Computed values

compound & symmetry & system & method & remark & result \\
\hline
gaseous CrO(NEtMe)2 & - & name: bis(ethylmethylamido)oxochromium & ωB97M-V//ωB97X-D3(BJ) & not checked against measurements & adiabatic electron affinity EA_ad 1.51 eV \\
amorphous In-Ga oxide (In:Ga = 1:5) & - & In atom (bonded to 6 O at 2.12 to 2.40 Å), defect-free, quenched sample 7 & DFT-r2SCAN & such values missed their lab check, which had only other elements; a learned potential made the glass & indium-115 quadrupolar coupling C_Q 127 MHz; quadrupolar asymmetry parameter ηQ 0.81 \\
GaN (10-10) face with all top gallium sites singly occupied by OH and all top nitrogen sites singly occupied by hydrogen & - & N atom (in C8H25HfN4; bonded to 2 C and Hf; one of 3 alike) of reacted Hf(NMe2)4 (split into C6H18HfN3 (on O) and C2H7N (with H from the slab, with no bond to the surface)), adsorption density 1.01 nm⁻² & r2SCAN ΔSCF on r2SCAN+rVV10 geometries & its lab check passed, but had no case like this; other products may be lower & N 1s binding energy (referenced to the vacuum level of the adsorbate-free surface, calibrated to one measured line) 401.57 eV; XPS chemical shift of N 1s from the substrate component -0.60 eV; ΔBE_initial(N 1s) vs. substrate peak -1.68 eV; final-state contribution to the N 1s core-level shift relative to the substrate peak 1.08 eV \\
amorphous mixed oxide of indium, gallium and zinc in the atomic proportions 1:4:1 & - & Ga atom (bonded to 5 O; 3.53 Å from the defect) at an O vacancy (charge 0; the missing O was bonded to 1 In, 1 Ga and 1 Zn; nearest metals Ga at 1.5 Å, In at 1.8 Å, Zn at 2.5 Å, Ga at 3.3 Å and Ga at 3.5 Å) & DFT-r2SCAN & such values missed their lab check; a learned potential made the glass & ⁷¹Ga quadrupolar coupling constant C_Q -15.1 MHz; quadrupolar asymmetry parameter ηQ 0.18 \\
HfF4(100) with one added HfF4 unit & - & added Hf atom (originally bonded to 6 F) carrying 3 H (the surface has 3 F fewer), 1.52 nm² cell & r2SCAN+rVV10 & - & Bader charge of the Hf atom 2.67 e; total ligand charge from Bader analysis -1.58 e; outward shift of the Hf atom -0.90 Å; minimum Hf-surface bond length 2.09 Å; CN of Hf to the surface (remaining bonds, excluding ligands) 4 \\
amorphous oxide of Ga and Zn in the atomic ratio 1:5 & - & O atom (neighbours Ga at 1.88 Å (which has 4 O), Zn at 1.97 Å (4 O), Zn at 2.01 Å (3 O), Zn at 2.03 Å (4 O); 3.19 Å from the defect) at an O vacancy (charge +2; the missing O was bonded to 2 Ga and 1 Zn; nearest metals Zn at 2.3 Å, Ga at 2.9 Å, Ga at 2.9 Å, Zn at 3.0 Å and Zn at 3.2 Å) & HSE06 on r2SCAN geometries & such values missed their lab check; a learned potential made the glass; includes a lasting rearrangement of the glass & C_Q(¹⁷O) 1.58 MHz; quadrupolar asymmetry parameter ηQ 0.47 \\
MoI4(ads) on Si-terminated t-MoSi2(112) (I precoverage = 5.6 nm⁻²) & - & slab cell with a surface area of 1.24 nm² & optB88-vdW//rev-vdW-DF2 & the same calculation in rev-vdW-DF2 missed its lab check on clean surfaces; the surface itself rearranges; an adsorbed state may be short-lived; the search may have missed a lower arrangement of the layer & ΔE_ads (negative for stable adsorption) -0.71 eV \\
amorphous oxide of Ga and Zn in the atomic ratio 2:1 & - & O atom (bonded to 3 Ga; 3.68 Å from the defect) at interstitial H (charge +1; as a hydroxyl; nearest metals Ga at 2.5 Å, Zn at 2.6 Å, Ga at 3.2 Å, Zn at 3.3 Å and Ga at 3.3 Å) & DFT-r2SCAN & not checked against measurements; a learned potential made the glass; includes a lasting rearrangement of the glass; without the cell's charged background, about 0.2 eV higher per unit of positive charge; with the core hole its sign may differ & initial-state contribution to the O 1s binding energy shift from the average over O atoms in the defect-free film 0.77 eV; O 1s binding energy shift in the initial-state approximation, relative to the same atom without the defect 0.09 eV \\
cubic AuAl2 & Fm-3m & fluorite phase, (001)[110] shear deformation with the remaining strain components free to relax & DFT-PBEsol & past the first instability in r2SCAN & true shear stress at a shear strain of 14% 7.16 GPa; true shear stress at a shear strain of 17.5% 8.76 GPa; true shear stress at a shear strain of 21% 10.1 GPa; true shear stress at a shear strain of 22.6% 10.3 GPa; true shear stress at a shear strain of 24.5% 10.0 GPa; true shear stress at a shear strain of 28% 9.44 GPa \\
gas-phase ligand exchange between PtHCl(CO)2 and SiH4 to form PtH2(CO)2 and SiH3Cl & - & - & ωB97M-V//ωB97X-D3(BJ) & not checked against measurements & ΔHTS (298 K, singlet, step 1 of 2, vs. separated reactants) 62.2 kJ/mol \\
(10-10) α-quartz SiO2 bearing 7.6 vicinal OH groups per nm² & - & etch step (*O)Si(OH)3 + H2O(g) → *OH + Si(OH)4(g) (H2O breaking the last Si-O back bond; once the site has reacted with 2 H2O), A_cell = 1.31 nm² & HSE06-D3(BJ)//r2SCAN+rVV10 & r2SCAN+rVV10 missed its lab check on barriers & E(TS) − E(adsorbed reactants) 1.55 eV; energy of the transition state with respect to the infinitely separated reactants 0.79 eV; energy barrier for the back reaction from the adsorbed product complex 0.99 eV; overall energy barrier (largest increase from any state to a subsequent one, including desorption) 1.59 eV \\
m-ZrO2(001) with 7.5 bridging OH nm⁻², after Br substitution of 1.9 OH nm⁻² & - & 1.07 nm² slab cell & HSE06//r2SCAN+rVV10 & - & ΔE_vac vs. the unmodified surface (referenced to the potential deep in the slab) 0.61 eV \\